Relaxed structures from a DFT study of these cases:
- C on O's site with added H near the interface of amorphous HfO2 on amorphous In3GaZn2O8
- C on O's site near the interface of amorphous HfO2 on amorphous In3GaZn2O8

They can include metastable forms and reference structures, such as a clean host or a free molecule. Learned potentials proposed many of the starting structures, and made any amorphous part.

A periodic cell (CGa10Hf40In30O159Zn20, charge +4), relaxed in r2SCAN:
260
Lattice="11 0 0 0 11 0 0 0 26.6804" pbc="T T T"
In 1.738 9.242 0.297
O 4.356 5.707 0.356
O 5.11 10.945 0.507
Ga 0.813 4.076 0.748
O 3.483 8.232 0.763
O 10.496 5.384 0.895
In 9.603 1.814 0.954
Zn 5.108 1.829 1.066
O 0.413 7.761 1.131
O 6.98 5.26 1.434
Zn 6.905 7.36 1.441
O 7.432 9.643 1.492
O 8.853 7.327 1.568
In 9.631 9.387 1.807
O 0.562 2.602 1.893
O 0.725 10.183 1.931
In 1.864 0.942 2.043
O 1.931 5.012 2.019
In 4.877 9.476 2
In 3.674 6.464 2.148
In 8.876 5.256 2.313
Zn 7.237 0.361 2.355
O 3.577 2.137 2.368
Ga 0.749 6.446 2.416
O 9.247 0.399 2.501
Zn 5.929 4.082 2.514
O 6.389 2.216 2.551
O 9.127 3.191 2.718
O 5.406 7.573 2.789
O 3.164 10.399 2.96
Zn 3.024 3.742 3.283
O 2.134 7.293 3.341
O 4.583 4.979 3.527
O 5.832 10.643 3.599
O 10.53 5.862 3.663
In 1.596 9.222 3.744
Zn 4.344 0.878 3.758
Zn 7.811 2.368 3.924
In 10.973 3.41 3.914
O 10.315 9.076 3.885
O 0.753 1.268 4.183
O 7.912 5.649 4.198
In 10.029 0.115 4.531
In 5.83 6.592 4.676
In 9.3 7.37 4.673
O 1.861 3.749 4.844
O 8.088 0.665 4.98
O 7.346 8.087 4.961
O 3.654 1.436 5.418
In 6.719 9.942 5.398
O 7.096 3.082 5.583
O 9.787 3.614 5.604
Ga 8.116 4.657 5.789
O 3.925 6.897 5.764
O 1.958 9.222 5.804
In 1.663 1.529 6.095
In 2.664 5.236 6.106
O 6.358 5.465 6.34
O 4.813 9.741 6.431
O 10.834 0.17 6.512
Zn 5.488 3.549 6.548
O 10.022 8.083 6.493
Ga 3.463 8.468 6.566
Ga 4.34 0.494 6.845
In 7.692 1.496 6.949
Zn 0.425 9.312 6.962
O 0.996 5.611 7.237
O 3.838 4.025 7.276
O 8.913 5.454 7.313
O 7.488 10.435 7.292
O 5.645 1.619 7.455
In 10.575 4.053 7.595
O 2.784 0.511 7.812
Ga 9.277 7.178 7.843
O 0.915 2.414 7.879
O 9.111 2.379 8.116
Zn 6.693 6.052 8.134
O 2.983 8.169 8.413
In 10.438 0.72 8.505
O 6.583 4.111 8.702
Zn 1.491 6.69 8.739
O 7.691 7.634 8.656
O 0.588 9.789 8.92
In 7.029 9.606 9.116
Zn 2.282 2.151 9.237
In 4.594 4.412 9.232
O 10.567 7.168 9.235
Zn 5.512 1.353 9.446
In 2.748 10.091 9.376
O 2.913 5.512 9.627
O 4.99 10.446 9.619
O 10.12 4.365 9.745
O 9.018 10.161 9.72
O 5.525 6.422 9.792
O 4.107 2.536 9.935
In 8.139 3.416 9.858
O 7.307 1.453 10.021
Ga 10.352 8.911 10.129
In 3.804 7.356 10.378
O 10.472 1.248 10.481
O 2.358 0.63 10.685
Ga 9.853 6.004 10.677
O 1.699 3.111 11.041
O 1.664 7.095 11.021
O 8.081 5.34 11.22
O 9.164 7.716 11.221
O 6.543 9.079 11.183
In 8.627 0.627 11.336
In 6.935 7.049 11.315
O 3.409 9.133 11.434
In 2.028 5.06 11.499
Ga 5.05 10.142 11.596
Zn 0.813 0.273 11.714
In 10.771 2.983 11.658
O 0.078 9.478 11.827
In 3.493 2.024 11.952
O 8.719 2.888 11.991
O 3.905 4.12 12.25
O 10.775 5.223 12.195
O 5.309 0.896 12.31
O 5.077 6.8 12.586
In 1.567 8.244 12.719
Zn 8.732 4.631 12.934
O 10.842 1.279 13.054
In 9.299 8.707 13.051
O 8.38 10.603 13.103
C 6.718 3.87 13.353
Ga 4.199 5.418 13.426
O 6.546 2.771 13.542
O 2.583 0.965 13.588
O 2.386 6.218 13.589
O 7.62 7.563 13.674
O 5.099 9.869 13.659
O 1.054 3.723 13.944
O 10.811 7.505 13.857
Zn 5.753 8.082 13.929
Hf 0.372 5.581 14.265
Hf 6.074 0.544 14.351
Zn 3.274 10.329 14.361
Zn 9.56 0.54 14.518
O 2.296 8.651 14.649
Hf 1.034 1.847 14.666
O 9.351 5.095 14.797
O 4.266 5.236 15.25
Zn 7.974 6.685 15.303
O 7.814 0.505 15.398
O 5.001 2.038 15.372
O 10.145 2.281 15.444
O 0.272 10.816 15.37
Hf 3.081 7.046 15.607
O 4.888 7.935 15.686
O 1.279 6.014 16.039
O 6.782 5.547 16.239
O 5.57 10.712 16.164
O 2.168 2.114 16.32
O 2.921 10.565 16.308
O 7.338 2.88 16.403
Hf 9.201 3.692 16.425
Hf 5.546 3.96 16.376
Hf 1.135 9.767 16.762
Hf 4.05 1.069 16.95
O 7.625 7.91 16.958
Hf 5.742 8.935 17.228
Hf 7.656 0.972 17.336
O 2.489 7.843 17.427
O 10.686 8.21 17.392
O 4.014 3.441 17.507
O 0.062 4.102 17.483
O 9.362 10.76 17.703
Hf 1.924 3.268 17.929
O 8.785 4.987 17.938
Hf 0.782 6.538 17.971
O 9.119 2.217 18.18
Hf 7.112 6.079 18.223
O 5.795 1.317 18.28
Hf 8.949 8.841 18.358
O 5.998 4.449 18.46
O 5.294 7.374 18.473
O 4.424 9.9 18.531
O 7.116 10.042 18.479
O 1.111 10.717 18.513
O 3.194 1.72 18.755
O 2.091 5.133 18.856
O 0.744 2.2 19.193
Hf 10.351 0.625 19.297
Hf 10.004 3.77 19.416
Hf 5.048 2.939 19.497
O 8.256 7.256 19.49
Hf 3.597 8.157 19.487
O 10.627 5.892 19.562
O 1.448 7.673 19.755
O 9.951 9.481 19.994
Hf 5.806 10.702 20.067
Hf 2.361 0.678 20.245
O 6.706 2.555 20.469
O 8.483 4.601 20.498
O 9.657 2.039 20.696
O 3.586 6.582 20.739
O 4.453 1.066 20.772
Hf 1.469 5.735 20.796
O 2.606 9.713 20.767
O 4.991 9.057 20.937
O 0.474 0.214 21.068
O 4.211 3.781 21.118
O 0.306 4.035 21.11
Hf 9.215 6.355 21.157
Hf 0.595 9.066 21.26
O 7.287 10.65 21.346
O 2.193 1.975 21.793
O 0.051 6.99 21.9
Hf 7.512 3.492 21.98
O 7.992 7.623 22.111
Hf 0.143 2.16 22.168
O 6.376 5.205 22.336
Hf 4.368 5.53 22.334
O 2.214 5.62 22.637
Hf 4.098 2.168 22.698
Hf 3.833 9.138 22.676
Hf 8.145 9.543 22.692
O 10.164 9.389 22.816
O 1.9 8.571 22.857
O 8.815 5.284 22.984
O 4.122 0.045 23.133
O 6.185 2.374 23.196
O 8.948 2.583 23.251
O 4.77 7.388 23.304
O 0.529 0.686 23.748
O 4.019 4.039 23.657
O 0.432 3.273 23.845
Hf 7.234 6.581 23.817
Hf 1.332 6.885 23.926
O 8.585 10.921 24.25
O 7.224 8.643 24.277
O 3.192 1.842 24.586
Hf 9.706 4.218 24.565
Hf 7.497 1.699 24.668
Hf 10.465 10.242 24.736
O 6.101 0.201 24.901
O 10.904 5.905 24.916
O 3.72 9.191 24.887
O 5.729 5.779 24.986
O 2.789 6.306 25.112
Hf 4.101 0.123 25.294
Hf 1.147 1.885 25.295
O 0.562 8.501 25.274
O 7.99 3.524 25.424
O 8.419 6.231 25.435
Hf 3.84 4.287 25.64
Hf 4.483 7.373 25.648
Hf 7.237 9.909 26.111
O 10.832 0.541 26.236
O 10.552 3.107 26.191
O 9.251 9.145 26.222
O 5.285 3.101 26.331
O 2.136 3.507 26.291
Zn 6.716 4.651 26.317
Hf 10.01 7.121 26.376
O 2.381 0.303 26.529
O 7.906 0.972 26.622
O 6.05 8.26 26.585

A periodic cell (CGa10Hf40In30O159Zn20, charge +4), relaxed in r2SCAN:
260
Lattice="11 0 0 0 11 0 0 0 26.6804" pbc="T T T"
In 1.745 9.247 0.302
O 4.362 5.712 0.359
O 5.117 10.949 0.51
Ga 0.82 4.08 0.752
O 3.49 8.236 0.766
O 10.503 5.388 0.899
In 9.61 1.817 0.958
Zn 5.114 1.833 1.07
O 0.419 7.765 1.135
O 6.986 5.263 1.437
Zn 6.911 7.363 1.445
O 7.439 9.648 1.496
O 8.859 7.331 1.57
In 9.638 9.389 1.812
O 0.568 2.605 1.896
O 0.732 10.187 1.936
In 1.871 0.946 2.047
O 1.938 5.015 2.024
In 4.885 9.48 2.004
In 3.682 6.467 2.152
In 8.882 5.26 2.317
Zn 7.244 0.363 2.362
O 3.584 2.141 2.374
Ga 0.755 6.449 2.419
O 9.254 0.402 2.505
Zn 5.938 4.084 2.518
O 6.397 2.218 2.555
O 9.134 3.194 2.722
O 5.413 7.576 2.794
O 3.171 10.403 2.964
Zn 3.031 3.747 3.29
O 2.141 7.297 3.344
O 4.592 4.982 3.531
O 5.839 10.645 3.605
O 10.536 5.865 3.667
In 1.605 9.225 3.75
Zn 4.351 0.882 3.763
Zn 7.819 2.37 3.93
In 10.979 3.413 3.919
O 10.322 9.079 3.89
O 0.759 1.272 4.187
O 7.917 5.651 4.203
In 10.036 0.117 4.535
In 5.836 6.593 4.682
In 9.307 7.372 4.68
O 1.867 3.755 4.851
O 8.095 0.667 4.986
O 7.353 8.088 4.966
O 3.66 1.439 5.421
In 6.727 9.944 5.405
O 7.1 3.083 5.588
O 9.791 3.614 5.609
Ga 8.121 4.658 5.794
O 3.93 6.897 5.771
O 1.969 9.222 5.809
In 1.669 1.534 6.099
In 2.665 5.239 6.118
O 6.364 5.465 6.348
O 4.82 9.743 6.436
O 10.845 0.168 6.513
Zn 5.49 3.551 6.55
O 10.035 8.079 6.5
Ga 3.472 8.468 6.575
Ga 4.345 0.496 6.848
In 7.697 1.497 6.955
Zn 0.437 9.309 6.966
O 3.843 4.028 7.285
O 8.92 5.455 7.315
O 1.002 5.61 7.258
O 7.494 10.437 7.299
O 5.649 1.623 7.457
In 10.575 4.053 7.604
O 2.79 0.515 7.819
O 0.919 2.417 7.883
Ga 9.29 7.176 7.851
O 9.118 2.377 8.123
Zn 6.703 6.053 8.143
O 2.998 8.17 8.423
In 10.445 0.715 8.504
O 6.591 4.114 8.716
O 7.702 7.635 8.653
Zn 1.504 6.697 8.756
O 0.597 9.783 8.924
In 7.036 9.604 9.124
Zn 2.293 2.154 9.236
In 4.601 4.421 9.238
O 10.571 7.16 9.251
Zn 5.516 1.356 9.447
In 2.757 10.09 9.382
O 2.927 5.522 9.644
O 4.997 10.451 9.625
O 9.025 10.152 9.727
O 10.097 4.368 9.757
O 5.54 6.425 9.808
O 4.117 2.544 9.942
In 8.135 3.401 9.875
O 7.314 1.435 10.014
Ga 10.358 8.903 10.131
In 3.821 7.364 10.407
O 10.487 1.237 10.478
O 2.366 0.635 10.687
Ga 9.842 5.997 10.7
O 1.707 3.12 11.035
O 1.677 7.109 11.029
O 9.152 7.702 11.226
O 6.545 9.08 11.191
In 8.639 0.625 11.339
O 8.064 5.315 11.293
In 6.934 7.045 11.347
O 3.414 9.153 11.443
In 2.027 5.069 11.508
In 10.783 2.973 11.649
Ga 5.06 10.156 11.601
Zn 0.821 0.262 11.71
O 0.073 9.472 11.83
In 3.497 2.028 11.953
O 8.734 2.856 11.993
O 10.795 5.221 12.195
O 5.33 0.917 12.315
O 3.898 4.126 12.266
O 5.041 6.837 12.58
In 1.567 8.249 12.729
Zn 8.756 4.572 12.957
O 10.862 1.274 13.053
In 9.295 8.706 13.052
O 8.386 10.604 13.107
C 6.41 3.996 13.322
Ga 4.209 5.434 13.433
O 6.562 2.888 13.484
O 2.599 0.974 13.593
O 2.382 6.227 13.598
O 7.606 7.573 13.675
O 5.107 9.892 13.664
O 1.062 3.729 13.947
O 10.804 7.505 13.863
Zn 5.744 8.101 13.932
Hf 6.091 0.566 14.345
Hf 0.375 5.583 14.268
Zn 3.283 10.337 14.366
Zn 9.574 0.544 14.516
Hf 1.046 1.853 14.666
O 2.293 8.663 14.658
O 9.343 5.084 14.79
O 4.262 5.253 15.259
Zn 7.974 6.689 15.297
O 7.83 0.523 15.395
O 5.021 2.057 15.355
O 10.156 2.288 15.439
O 0.283 10.825 15.376
Hf 3.081 7.053 15.612
O 4.885 7.952 15.688
O 1.276 6.024 16.043
O 6.78 5.563 16.241
O 5.591 10.731 16.166
O 2.181 2.124 16.318
O 2.936 10.577 16.314
O 7.342 2.889 16.405
Hf 9.208 3.69 16.43
Hf 5.556 3.973 16.376
Hf 1.149 9.774 16.763
Hf 4.064 1.088 16.943
O 7.632 7.92 16.957
Hf 5.748 8.946 17.229
Hf 7.661 0.974 17.334
O 2.494 7.85 17.432
O 10.694 8.22 17.395
O 4.026 3.443 17.504
O 0.07 4.103 17.485
O 9.367 10.767 17.705
Hf 1.932 3.274 17.931
O 8.794 5 17.931
Hf 0.787 6.547 17.976
O 9.125 2.224 18.179
Hf 7.12 6.089 18.224
O 5.802 1.325 18.281
Hf 8.957 8.849 18.358
O 6.006 4.458 18.461
O 5.304 7.382 18.473
O 4.433 9.905 18.534
O 7.123 10.05 18.481
O 1.119 10.722 18.515
O 3.203 1.724 18.753
O 2.099 5.138 18.856
O 0.752 2.205 19.195
Hf 10.359 0.63 19.298
Hf 10.012 3.776 19.418
Hf 5.058 2.946 19.498
O 8.265 7.264 19.492
Hf 3.606 8.163 19.49
O 10.634 5.896 19.565
O 1.456 7.678 19.759
O 9.959 9.488 19.995
Hf 5.813 10.707 20.07
Hf 2.369 0.684 20.243
O 6.715 2.56 20.47
O 8.489 4.607 20.496
O 9.665 2.045 20.696
O 3.594 6.586 20.741
O 4.46 1.072 20.772
Hf 1.477 5.74 20.799
O 2.614 9.718 20.769
O 4.999 9.062 20.94
O 0.482 0.22 21.069
O 4.219 3.786 21.119
O 0.313 4.04 21.111
Hf 9.222 6.36 21.159
Hf 0.603 9.073 21.262
O 7.294 10.655 21.349
O 2.201 1.98 21.793
O 0.058 6.994 21.902
Hf 7.52 3.497 21.982
O 7.999 7.627 22.114
Hf 0.151 2.164 22.169
O 6.384 5.21 22.339
Hf 4.376 5.534 22.336
O 2.221 5.625 22.639
Hf 4.105 2.173 22.7
Hf 3.84 9.143 22.679
Hf 8.152 9.547 22.695
O 10.171 9.393 22.818
O 1.908 8.576 22.859
O 8.823 5.287 22.985
O 4.13 0.05 23.135
O 6.193 2.379 23.197
O 8.955 2.588 23.252
O 4.777 7.393 23.306
O 4.026 4.043 23.66
O 0.536 0.691 23.75
O 0.439 3.277 23.847
Hf 7.241 6.586 23.819
Hf 1.339 6.89 23.928
O 7.231 8.647 24.28
O 8.592 10.925 24.252
O 3.199 1.847 24.588
Hf 9.713 4.222 24.567
Hf 7.504 1.703 24.669
Hf 10.472 10.246 24.739
O 6.109 0.205 24.904
O 10.912 5.91 24.919
O 3.728 9.196 24.889
O 5.736 5.784 24.989
O 2.797 6.311 25.113
Hf 4.109 0.127 25.298
Hf 1.154 1.889 25.298
O 0.57 8.505 25.277
O 7.997 3.529 25.424
O 8.427 6.234 25.436
Hf 3.847 4.291 25.643
Hf 4.49 7.378 25.652
Hf 7.244 9.913 26.115
O 10.839 0.544 26.238
O 10.558 3.111 26.193
O 9.258 9.149 26.225
O 5.29 3.105 26.335
O 2.143 3.511 26.293
Zn 6.723 4.654 26.32
Hf 10.017 7.125 26.379
O 2.388 0.307 26.532
O 7.915 0.977 26.624
O 6.058 8.264 26.589

A periodic cell (CGa10Hf40In30O159Zn20, charge +4), relaxed in r2SCAN:
260
Lattice="11 0 0 0 11 0 0 0 26.6804" pbc="T T T"
In 1.731 9.243 0.288
O 4.367 5.715 0.364
O 5.078 10.992 0.527
Ga 0.836 4.076 0.752
O 3.474 8.242 0.756
In 9.626 1.829 0.947
O 10.514 5.387 0.924
Zn 5.035 1.871 1.055
O 0.425 7.766 1.152
O 6.974 5.3 1.439
Zn 6.91 7.39 1.435
O 7.432 9.63 1.488
O 8.864 7.339 1.606
In 9.614 9.403 1.803
O 0.563 2.611 1.917
O 0.698 10.195 1.926
In 1.853 0.944 2.013
O 1.932 5.025 2.024
In 4.843 9.497 1.97
In 3.64 6.49 2.122
Zn 7.204 0.421 2.193
In 8.866 5.266 2.31
O 3.541 2.157 2.381
Ga 0.728 6.439 2.429
O 9.227 0.418 2.487
O 6.36 2.264 2.498
Zn 5.877 4.123 2.459
O 9.111 3.204 2.719
O 5.378 7.604 2.773
O 3.127 10.407 2.969
Zn 2.989 3.763 3.293
O 2.112 7.295 3.366
O 4.548 5.009 3.511
O 5.799 10.699 3.524
O 10.513 5.864 3.686
In 1.544 9.228 3.719
Zn 4.293 0.895 3.76
Zn 7.744 2.385 3.87
In 10.931 3.421 3.925
O 10.271 9.094 3.905
O 0.693 1.29 4.226
O 7.894 5.676 4.199
In 9.973 0.137 4.518
In 5.759 6.612 4.625
In 9.245 7.386 4.65
O 1.809 3.774 4.844
O 8.021 0.684 4.915
O 7.28 8.087 4.993
In 6.64 9.961 5.293
O 3.599 1.464 5.419
O 7 3.098 5.544
O 9.708 3.628 5.609
Ga 8.04 4.659 5.769
O 3.858 6.93 5.789
O 1.832 9.262 5.794
In 1.59 1.505 6.127
In 2.573 5.278 6.084
O 6.269 5.465 6.259
O 4.748 9.758 6.413
O 9.899 8.037 6.535
Ga 3.354 8.52 6.52
O 10.692 0.187 6.55
Zn 5.401 3.557 6.577
Ga 4.28 0.515 6.839
In 7.633 1.507 6.839
Zn 0.277 9.329 6.951
O 0.854 5.603 7.181
O 7.439 10.446 7.19
O 3.735 4.069 7.268
O 8.757 5.38 7.403
O 5.604 1.614 7.464
In 10.485 4.031 7.584
O 2.698 0.514 7.768
O 0.788 2.389 7.921
Ga 9.122 7.123 7.86
Zn 6.413 6.09 8.013
O 8.983 2.388 8.086
O 2.789 8.236 8.35
In 10.305 0.74 8.569
O 6.34 4.165 8.644
Zn 1.256 6.66 8.707
O 7.499 7.626 8.66
O 0.452 9.814 8.94
In 6.865 9.684 8.967
Zn 2.07 2.205 9.344
In 4.368 4.408 9.271
O 10.383 7.139 9.266
In 2.62 10.158 9.349
Zn 5.438 1.402 9.452
O 2.653 5.492 9.6
O 4.882 10.485 9.574
In 7.995 3.541 9.675
O 5.25 6.489 9.651
O 8.892 10.157 9.658
O 10.003 4.301 9.833
O 3.949 2.495 9.899
O 7.194 1.661 10.134
In 3.516 7.4 10.201
Ga 10.256 8.914 10.159
O 10.187 1.349 10.58
O 2.191 0.629 10.695
Ga 9.741 5.975 10.776
In 6.885 7.178 10.819
O 7.92 5.382 11.025
O 1.499 7.181 10.991
O 1.532 3.112 11.111
O 6.536 9.189 11.082
In 8.39 0.493 11.291
O 9.062 7.735 11.267
O 3.403 9.099 11.451
In 1.883 5.091 11.557
Ga 5.004 10.15 11.592
Zn 0.646 0.372 11.763
In 10.558 3.092 11.768
In 3.439 2.051 11.946
O 10.976 9.534 11.851
O 3.861 4.201 12.035
O 10.731 5.246 12.233
O 5.276 0.901 12.258
O 8.406 2.87 12.428
O 5.634 6.542 12.657
In 1.573 8.32 12.726
Zn 7.467 5.518 13.041
O 10.791 1.438 13.122
In 9.293 8.688 13.118
O 8.257 10.558 13.102
C 7.604 3.527 13.182
Ga 4.261 5.445 13.249
O 2.557 0.972 13.545
O 2.564 6.372 13.453
O 5.225 9.846 13.631
O 6.758 2.871 13.874
O 1.155 3.825 13.92
O 7.803 7.351 13.865
O 10.885 7.544 13.858
Zn 5.939 8.059 13.931
Hf 6.267 0.556 14.269
Hf 0.287 5.598 14.338
Zn 3.388 10.399 14.353
Zn 9.686 0.624 14.591
Hf 1.142 1.964 14.706
O 2.349 8.721 14.669
O 4.352 5.224 15.061
O 4.972 1.869 15.203
O 9.562 5.26 15.259
O 7.984 0.481 15.395
O 0.404 10.882 15.356
O 10.304 2.369 15.54
Hf 3.17 7.056 15.527
Zn 8.162 6.615 15.615
O 4.987 7.937 15.644
Hf 5.67 3.795 15.852
O 1.421 5.997 15.993
O 5.803 10.75 16.19
O 2.368 2.317 16.278
O 3.037 10.66 16.292
O 6.808 5.388 16.377
O 7.377 2.774 16.51
Hf 9.223 3.672 16.564
Hf 1.274 9.757 16.705
Hf 4.252 1.085 16.976
O 7.682 7.916 16.976
Hf 5.825 8.935 17.223
Hf 7.741 0.875 17.349
O 4.595 3.389 17.407
O 2.565 7.866 17.363
O 10.768 8.173 17.358
O 0.136 4.149 17.575
O 9.459 10.685 17.692
Hf 1.999 3.306 17.948
Hf 0.875 6.526 17.945
O 8.728 4.819 18.145
O 9.239 2.128 18.217
O 5.92 1.235 18.37
Hf 7.057 6.005 18.363
O 5.327 7.395 18.447
Hf 9.034 8.78 18.369
O 4.492 9.932 18.508
O 7.211 9.974 18.515
O 1.236 10.692 18.469
O 3.325 1.855 18.73
O 2.249 5.146 18.819
O 0.854 2.16 19.144
Hf 10.459 0.579 19.266
O 6.009 4.769 19.344
Hf 5.224 2.975 19.517
Hf 10.09 3.723 19.481
O 8.316 7.197 19.506
Hf 3.672 8.169 19.476
O 10.72 5.882 19.568
O 1.529 7.668 19.721
O 10.044 9.441 19.989
Hf 5.905 10.723 20.074
Hf 2.477 0.678 20.174
O 6.824 2.401 20.529
O 9.801 1.974 20.71
O 8.679 4.523 20.683
O 3.641 6.588 20.74
O 4.502 1.031 20.77
Hf 1.558 5.738 20.781
O 2.688 9.703 20.752
O 5.065 9.049 20.919
O 0.596 0.18 21.031
O 0.48 3.99 21.084
O 4.276 3.693 21.176
Hf 9.291 6.352 21.182
Hf 0.688 9.066 21.248
O 7.37 10.638 21.367
O 2.27 1.924 21.767
O 0.13 6.977 21.906
Hf 7.524 3.46 22.009
O 8.038 7.614 22.118
Hf 0.268 2.121 22.152
Hf 4.437 5.489 22.295
O 6.44 5.181 22.404
O 2.28 5.62 22.633
Hf 4.149 2.147 22.7
Hf 3.901 9.122 22.654
Hf 8.208 9.527 22.699
O 10.226 9.396 22.81
O 1.965 8.56 22.852
O 4.189 0.023 23.139
O 8.888 5.351 23.069
O 6.206 2.349 23.252
O 8.937 2.593 23.281
O 4.821 7.368 23.307
O 0.592 0.667 23.747
O 4.056 4.037 23.665
O 0.459 3.252 23.841
Hf 7.28 6.574 23.835
Hf 1.365 6.875 23.908
O 7.279 8.634 24.291
O 8.619 10.915 24.275
O 3.217 1.825 24.587
Hf 9.741 4.203 24.567
Hf 7.52 1.695 24.7
Hf 10.506 10.242 24.729
O 6.134 0.177 24.931
O 10.942 5.9 24.936
O 3.746 9.18 24.881
O 5.766 5.784 25.013
O 2.81 6.297 25.116
Hf 4.127 0.105 25.289
Hf 1.185 1.884 25.297
O 0.59 8.494 25.268
O 8.053 3.501 25.49
O 8.427 6.24 25.504
Hf 3.866 4.297 25.635
Hf 4.504 7.365 25.626
Hf 7.28 9.878 26.092
O 10.848 0.555 26.227
O 10.605 3.115 26.205
O 9.293 9.14 26.234
O 5.318 3.122 26.329
O 2.178 3.49 26.315
Zn 6.765 4.663 26.319
Hf 10.04 7.111 26.382
O 2.386 0.293 26.529
O 6.042 8.285 26.584
O 7.915 0.952 26.669
